Simulation summary

crystal	space group	functional	result
CsPt(SO4)2	P-1	DFT (r2SCAN)	RMS atomic displacement (S, a axis, 298 K) 0.107 Å; r.m.s. amplitude of vibration of sulfur parallel to the b axis at 298 K 0.130 Å; rms displacement of S along c at 298 K 0.108 Å; RMS atomic displacement (O, a axis, 298 K) 0.132 Å; r.m.s. amplitude of vibration of oxygen parallel to the b axis at 298 K 0.150 Å; rms displacement of O along c at 298 K 0.137 Å
hexagonal Rb2PdF6	P6_3mc	DFT (r2SCAN)	rms displacement of Rb along c at 298 K 0.147 Å; 298 K rms displacement ⟨u_⊥c²⟩^(1/2) of rubidium atoms 0.137 Å; rms displacement of Pd along c at 298 K 0.118 Å; 298 K rms displacement ⟨u_⊥c²⟩^(1/2) of palladium atoms 0.110 Å; rms displacement of F along c at 298 K 0.158 Å; 298 K rms displacement ⟨u_⊥c²⟩^(1/2) of fluorine atoms 0.149 Å
monoclinic Hg2CdTe3	Cc	r2SCAN+rVV10	RMS atomic displacement (Te, a axis, 298 K) 0.153 Å; r.m.s. amplitude of vibration of tellurium parallel to the b axis at 298 K 0.151 Å; rms displacement of Te along c at 298 K 0.154 Å
Pd(AsF6)2	P-1	r2SCAN+rVV10	RMS atomic displacement (F, a axis, 298 K) 0.136 Å; r.m.s. amplitude of vibration of fluorine parallel to the b axis at 298 K 0.132 Å; rms displacement of F along c at 298 K 0.136 Å
ZnP2O6	Cc	DFT (r2SCAN)	RMS atomic displacement (O, a axis, 298 K) 0.143 Å; r.m.s. amplitude of vibration of oxygen parallel to the b axis at 298 K 0.144 Å; rms displacement of O along c at 298 K 0.137 Å
rhombohedral Ta3P6TeO24	R3	DFT (r2SCAN)	rms displacement of Ta along c at 298 K 0.074 Å; 298 K rms displacement ⟨u_⊥c²⟩^(1/2) of tantalum atoms 0.077 Å; rms displacement of P along c at 298 K 0.086 Å; 298 K rms displacement ⟨u_⊥c²⟩^(1/2) of phosphorus atoms 0.085 Å; rms displacement of Te along c at 298 K 0.085 Å; 298 K rms displacement ⟨u_⊥c²⟩^(1/2) of tellurium atoms 0.085 Å
monoclinic AgCuSb2Se4	C2	r2SCAN+rVV10	RMS atomic displacement (Sb, a axis, 298 K) 0.126 Å; r.m.s. amplitude of vibration of antimony parallel to the b axis at 298 K 0.129 Å; rms displacement of Sb along c at 298 K 0.121 Å; RMS atomic displacement (Se, a axis, 298 K) 0.111 Å; r.m.s. amplitude of vibration of selenium parallel to the b axis at 298 K 0.136 Å; rms displacement of Se along c at 298 K 0.120 Å
monoclinic Mg(IO3)2	P2_1	DFT (r2SCAN)	RMS atomic displacement (Mg, a axis, 298 K) 0.087 Å; r.m.s. amplitude of vibration of magnesium parallel to the b axis at 298 K 0.113 Å; rms displacement of Mg along c at 298 K 0.086 Å; RMS atomic displacement (I, a axis, 298 K) 0.086 Å; r.m.s. amplitude of vibration of iodine parallel to the b axis at 298 K 0.091 Å; rms displacement of I along c at 298 K 0.085 Å
monoclinic Ga2Te2S	Cc	r2SCAN+rVV10	RMS atomic displacement (S, a axis, 298 K) 0.130 Å; r.m.s. amplitude of vibration of sulfur parallel to the b axis at 298 K 0.120 Å; rms displacement of S along c at 298 K 0.166 Å
orthorhombic Lu2W3O12	Pbcn	DFT (r2SCAN)	RMS atomic displacement (Lu, a axis, 298 K) 0.102 Å; r.m.s. amplitude of vibration of lutetium parallel to the b axis at 298 K 0.095 Å; rms displacement of Lu along c at 298 K 0.096 Å; RMS atomic displacement (W, a axis, 298 K) 0.107 Å; r.m.s. amplitude of vibration of tungsten parallel to the b axis at 298 K 0.107 Å; rms displacement of W along c at 298 K 0.102 Å
monoclinic Cu2HgSiSe2S2	C2	DFT (r2SCAN)	RMS atomic displacement (S, a axis, 298 K) 0.093 Å; r.m.s. amplitude of vibration of sulfur parallel to the b axis at 298 K 0.099 Å; rms displacement of S along c at 298 K 0.100 Å
ZrAsO4	Cm	DFT (r2SCAN)	RMS atomic displacement (Zr, a axis, 298 K) 0.070 Å; r.m.s. amplitude of vibration of zirconium parallel to the b axis at 298 K 0.065 Å; rms displacement of Zr along c at 298 K 0.078 Å; RMS atomic displacement (As, a axis, 298 K) 0.076 Å; r.m.s. amplitude of vibration of arsenic parallel to the b axis at 298 K 0.074 Å; rms displacement of As along c at 298 K 0.070 Å
monoclinic Cu2HgSiSeS3	Cm	DFT (r2SCAN)	RMS atomic displacement (Si, a axis, 298 K) 0.086 Å; r.m.s. amplitude of vibration of silicon parallel to the b axis at 298 K 0.087 Å; rms displacement of Si along c at 298 K 0.086 Å; RMS atomic displacement (Se, a axis, 298 K) 0.094 Å; r.m.s. amplitude of vibration of selenium parallel to the b axis at 298 K 0.103 Å; rms displacement of Se along c at 298 K 0.106 Å
monoclinic ordered AgBSe1.5S0.5	C2	DFT (r2SCAN)	RMS atomic displacement (Se, a axis, 298 K) 0.111 Å; r.m.s. amplitude of vibration of selenium parallel to the b axis at 298 K 0.091 Å; rms displacement of Se along c at 298 K 0.089 Å; RMS atomic displacement (S, a axis, 298 K) 0.088 Å; r.m.s. amplitude of vibration of sulfur parallel to the b axis at 298 K 0.088 Å; rms displacement of S along c at 298 K 0.090 Å
monoclinic CdBeTe2	Cm	r2SCAN+rVV10	RMS atomic displacement (Te, a axis, 298 K) 0.107 Å; r.m.s. amplitude of vibration of tellurium parallel to the b axis at 298 K 0.110 Å; rms displacement of Te along c at 298 K 0.104 Å
monoclinic Mn2VO3(PO4)	Cm	r2SCAN+U	RMS atomic displacement (Mn, a axis, 298 K) 0.086 Å; r.m.s. amplitude of vibration of manganese parallel to the b axis at 298 K 0.080 Å; rms displacement of Mn along c at 298 K 0.092 Å; RMS atomic displacement (V, a axis, 298 K) 0.089 Å; r.m.s. amplitude of vibration of vanadium parallel to the b axis at 298 K 0.074 Å; rms displacement of V along c at 298 K 0.066 Å